Computed values

Crystal & Space group & Case & Functional & Result \\
\hline
Nb$_3$Ir & Pm$\bar{3}$n & Na atom occupying an Ir lattice site (Na$_\text{Ir}$), 1 out of 8 & r2SCAN & a 5.166 Å; mean dopant–neighbour distance over the 12 closest atoms 2.959 Å; volumetric strain based on volume per atom 1.074 % \\
Mg2Zn2Al & - & (100) film, about 13 Å thick (on the ordered crystal's own axes), with In for the outermost Mg & r2SCAN & average DOS within approximately ±0.2 eV of the Fermi level 0.388 states/eV per atom \\
CsScS2 & R3m & (11-20) surface, 17.2 Å film & MGGAC & computed bandgap energy 2.51 eV \\
Cr$_2$Rh$_5$(001) surface & C2/c & film thickness 10.1 Å & MACE-MPA-0 (machine-learned potential) & surface energy γ 2.48 J/m^2 \\